At the DFT-r2SCAN level, Al₃CuSb₂Te₂ in P4̄m2 shows a density of 4.70 g/cm³, an energy relative to competing phases of 18 meV atom⁻¹ and an energy of cohesion of 3.37 eV per atom.
At the r2SCAN+U level, GeO₆V₂ in P1̄ shows a density of 4.83 g/cm³ and an energy relative to competing phases of 61 meV atom⁻¹.
In experiments on Co (P63/mmc), the cohesive energy is 4.39 eV per atom (0 K). In experiments on Co (hexagonal, P63/mmc), the density is 8.89 g/cm³ (293 K). According to DFT-r2SCAN, Co in Im-3m has a density of 8.92 g/cm³, an energy relative to competing phases of -6 meV atom⁻¹, an energy of cohesion of 4.73 eV per atom and a D(E_F) of 0.93 per eV per atom.
At the DFT-r2SCAN level, N₅Zr₄ in C2/m shows a density of 6.07 g/cm³, an energy relative to competing phases of -6 meV atom⁻¹, an energy of cohesion of 7.03 eV per atom and a D(E_F) of 0.22 per eV per atom.
At the DFT-r2SCAN level, NiOsTa in P6₃/mmc shows a density of 17.14 g/cm³, an energy relative to competing phases of -52 meV atom⁻¹, an energy of cohesion of 7.29 eV per atom and a D(E_F) of 0.39 per eV per atom.
According to DFT-r2SCAN, HfS in Fm3̄m has a density of 10.25 g/cm³, an energy relative to competing phases of 445 meV atom⁻¹, an energy of cohesion of 5.90 eV per atom and a D(E_F) of 0.58 per eV per atom.
According to r2SCAN+rVV10, AuBa₂Rh in P6₃/mmc has a density of 6.31 g/cm³, an energy relative to competing phases of 89 meV atom⁻¹, an energy of cohesion of 3.89 eV per atom and a D(E_F) of 0.46 per eV per atom.
According to vdW-DF3-opt2, SnTe₂ in P3̄m1 has a density of 6.65 g/cm³, an energy relative to competing phases of 68 meV atom⁻¹ and a D(E_F) of 0.55 per eV per atom.
At the r2SCAN+rVV10 level, NaS₂Y in R3̄m shows a density of 3.27 g/cm³, an energy relative to competing phases of -150 meV atom⁻¹ and an energy of cohesion of 5.06 eV per atom.
According to DFT-r2SCAN, Heusler AuCuZn₂ in Fm3̄m has a density of 11.49 g/cm³, an energy relative to competing phases of 15 meV atom⁻¹, an energy of cohesion of 2.72 eV per atom and a D(E_F) of 0.23 per eV per atom.
According to DFT-r2SCAN, Ni₂YZr in Amm2 has a density of 6.83 g/cm³, an energy relative to competing phases of 52 meV atom⁻¹, an energy of cohesion of 5.13 eV per atom and a D(E_F) of 0.74 per eV per atom.
According to rev-vdW-DF2, Sb₃Se₆Si in R3 has a density of 5.04 g/cm³, an energy relative to competing phases of 165 meV atom⁻¹ and a D(E_F) of 0.29 per eV per atom.
According to DFT-r2SCAN, Cd₃Mg₂S₄Te in I4̄m2 has a density of 4.10 g/cm³, an energy relative to competing phases of 42 meV atom⁻¹ and an energy of cohesion of 3.14 eV per atom.
According to DFT-r2SCAN, Au2Al2Sn in P63/mmc has a density of 9.46 g/cm³, an energy relative to competing phases of 9 meV atom⁻¹, an energy of cohesion of 3.79 eV per atom and a D(E_F) of 0.25 per eV per atom.
According to DFT-r2SCAN, HfN₄Zr₂ in Pnma has a density of 8.16 g/cm³, an energy relative to competing phases of 16 meV atom⁻¹ and an energy of cohesion of 7.09 eV per atom.
Experiment gives Te2Zr (P-3m1) a density of 6.38 g/cm³. According to vdW-DF-cx, Te₂Zr in P3̄m1 has a density of 6.65 g/cm³, an energy relative to competing phases of -44 meV atom⁻¹ and a D(E_F) of 0.35 per eV per atom.
At the DFT-r2SCAN level, In3GeO6 in Cmc21 shows a density of 6.58 g/cm³, an energy relative to competing phases of 134 meV atom⁻¹, an energy of cohesion of 4.46 eV per atom and a D(E_F) of 0.10 per eV per atom.
According to DFT-r2SCAN, Co₃Ga₂Mn₃ in R3m has a density of 8.22 g/cm³, an energy relative to competing phases of -4 meV atom⁻¹, an energy of cohesion of 3.95 eV per atom and a D(E_F) of 0.29 per eV per atom.
When Na2SeO4 (orthorhombic, Fddd) is measured, the density is 3.213 g/cm³ (290.55 K). At the r2SCAN+rVV10 level, Na2SeO4 in P21/c shows a density of 3.84 g/cm³, an energy relative to competing phases of 222 meV atom⁻¹ and an energy of cohesion of 3.64 eV per atom.
At the DFT-r2SCAN level, Ag₄Li₄MgPd₆Si₁₆ in F4̄3m shows a density of 5.38 g/cm³, an energy relative to competing phases of 82 meV atom⁻¹, an energy of cohesion of 4.06 eV per atom and a D(E_F) of 0.27 per eV per atom.
At the DFT-r2SCAN level, LaTmO3 in Pnma shows a density of 8.03 g/cm³ and an energy relative to competing phases of -4 meV atom⁻¹.
In experiments on Ge2MgS14Sm6 (hexagonal, P63), the density is 5.087 g/cm³ (calculated from lattice parameters). At the DFT-r2SCAN level, Ge₂MgS₁₄Sm₆ in P3 shows a density of 4.98 g/cm³ and an energy relative to competing phases of -23 meV atom⁻¹.
When SSiZr (tetragonal, P4/nmm) is measured, the density is 4.91 g/cm³ (directly measured density). At the DFT-r2SCAN level, SSiZr in P4/nmm (non-spin-polarized) shows a density of 4.90 g/cm³, an energy of cohesion of 5.78 eV per atom and a D(E_F) of 0.119 per eV per atom.
At the DFT-r2SCAN level, O₂RbTl in R3̄m shows a density of 7.94 g/cm³, an energy relative to competing phases of -65 meV atom⁻¹ and an energy of cohesion of 3.25 eV per atom.
In the lab, Be4O7Te (F-43m) shows a density of 4.2 g/cm³ (cubic, powder, measured density). At the DFT-r2SCAN level, Be₄O₇Te in F4̄3m shows a density of 4.20 g/cm³, an energy relative to competing phases of -62 meV atom⁻¹ and an energy of cohesion of 5.47 eV per atom.
According to DFT-r2SCAN, C₃N₆Y₂ in R3̄c has a density of 2.77 g/cm³, an energy relative to competing phases of 7 meV atom⁻¹ and an energy of cohesion of 6.37 eV per atom.
At the r2SCAN+rVV10 level, HgIn4P4S in R3m shows a density of 5.31 g/cm³, an energy relative to competing phases of 26 meV atom⁻¹ and an energy of cohesion of 3.20 eV per atom.
At the DFT-r2SCAN level, ordered Ga₀.₂₅Al₀.₇₅N in Cm shows a density of 4.03 g/cm³, an energy relative to competing phases of 5 meV atom⁻¹ and an energy of cohesion of 5.48 eV per atom.
At the r2SCAN+rVV10 level, Na₂PdS₂ in Cmc2₁ shows a density of 3.67 g/cm³, an energy relative to competing phases of -21 meV atom⁻¹ and an energy of cohesion of 3.56 eV per atom.
According to DFT-r2SCAN, Co₄MnS₈ in C2/m has a density of 4.48 g/cm³, an energy relative to competing phases of 57 meV atom⁻¹, an energy of cohesion of 4.05 eV per atom and a D(E_F) of 0.37 per eV per atom.
At the DFT-r2SCAN level, Ga₄Sb₂SeSn in I4̄2m shows a density of 5.36 g/cm³, an energy relative to competing phases of 44 meV atom⁻¹ and an energy of cohesion of 3.03 eV per atom.
At the r2SCAN+rVV10 level, Bi16Se3 in R-3m shows a density of 9.29 g/cm³, an energy relative to competing phases of 8 meV atom⁻¹, an energy of cohesion of 2.68 eV per atom and a D(E_F) of 0.11 per eV per atom.